With HSE06-D3(BJ)//r2SCAN+rVV10, we obtain for the reaction O-H* + MoF6 → O-MoF5* + HF on aminated m-HfO2(001) slab carrying bridge-bonded NH2 (3.8 nm⁻²) and bridge-bonded OH (3.8 nm⁻²) (in-plane cell area 1.06 nm²) (remark: r2SCAN+rVV10 missed its lab check on barriers; a lower path may exist; includes a surface proton's move; the slab has a lower form) an activation barrier from the adsorbed state of 0.84 eV.
Calculations on the reaction Ir(MeCp)(chd) → Ir(MeCp)* + chd (Ir(MeCp)(chd) = (1,3-cyclohexadiene)(methylcyclopentadienyl)iridium) on amorphous SiO2 with 4.1 OH per nm² (1.45 nm² cell) with optB88-vdW//r2SCAN+rVV10 (remark: r2SCAN+rVV10 missed its lab check on barriers; one patch of a glass that a learned potential made; the products lie above the transition state; the slab has a lower form) yield an activation barrier from the adsorbed state of 1.90 eV and a transition-state energy referenced to the reactants at infinite separation of 0.60 eV.
With HSE06-D3(BJ)//r2SCAN+rVV10, we obtain for the reaction MoO2Br* + H2 → MoHO2* + HBr on Cu2O(100) with 5.6 bridging OH per nm² (a model of copper's native oxide), carrying the product of O-H* + MoO2Br2 → O-MoO2Br* + HBr (1.43 nm² cell) (remark: not checked against measurements) an activation barrier from the adsorbed state of 1.49 eV, a transition-state energy referenced to the reactants at infinite separation of 1.43 eV, an adsorbed-product state energy with respect to the isolated reactants of 1.03 eV, an overall energy change of reaction from isolated reactants to isolated products of 1.40 eV and a gaseous product desorption energy of 0.38 eV.
With RPBE//r2SCAN+rVV10, we obtain for the reaction Ru(EtCp)(NC4H4) → C11H12NRu* + H* (by C-H scission, with the H going to the surface's N; Ru(EtCp)(NC4H4) = (ethylcyclopentadienyl)(pyrrolyl)ruthenium) on clean TiN (100) facet (in-plane cell area 1.16 nm²) (remark: r2SCAN+rVV10 missed its lab check on barriers; a lower, reacted state exists; crowded by its periodic images) an activation barrier from the adsorbed state of 1.40 eV.
Calculations on the reaction Mo(cht)(CO)2* + H2 → MoH(CO)2(cht·H)* on β-Si3N4(0001) with 6.0 OH and 6.0 NH per nm², carrying the product of Mo(cht)(CO)3 → Mo(cht)(CO)2* + CO (in-plane cell area 1.50 nm²) with rev-vdW-DF2//r2SCAN+rVV10 (remark: not checked against measurements; an approximate top, which may be no true saddle; the precursor's own reaction is doubtful; the slab has a lower form) yield an activation barrier from the adsorbed state of 1.40 eV and a transition-state energy referenced to the reactants at infinite separation of 1.33 eV.
Calculations on the reaction MoCl5 → MoCl4* + Cl* on Co(0001), with a full layer of H in fcc hollows (0.84 nm² cell) with optB88-vdW//r2SCAN+rVV10 (remark: r2SCAN+rVV10 missed its lab check on barriers; a structure isn't fully relaxed; the adsorbed molecule has a nearly broken bond; the saddle may be that of another motion) yield an activation barrier from the adsorbed state of 0.49 eV.
With ωB97M-V//r2SCAN+rVV10, we obtain for the reaction Si-H* + Ru(tmm)(CO)3 → Si-Ru(CO)3(tmm·H)* (Ru(tmm)(CO)3 = tricarbonyl(trimethylenemethane)ruthenium) on (110) face of silicon in which every outermost atom carries one hydrogen atom (in-plane cell area 1.25 nm²) (remark: r2SCAN+rVV10 missed its lab check on barriers; from a constrained structure, not a true saddle) an activation barrier from the adsorbed state of 2.09 eV and a transition-state energy referenced to the reactants at infinite separation of 1.65 eV.
Calculations on the reaction MoCl5 → MoCl5* (between the inhibitors) at a full inhibitor layer of aniline (bound by aniline → C6H6N* + ½ H2; 3.7 per nm²) on clean (110) facet of Cu (in-plane cell area 1.08 nm²) with optB88-vdW//r2SCAN+rVV10 (remark: not checked against measurements; the adsorbed precursor is ionized, so this holds only at about one per cell; the top may be a constrained point on the way into the layer) yield an activation barrier from the adsorbed state of 0.38 eV.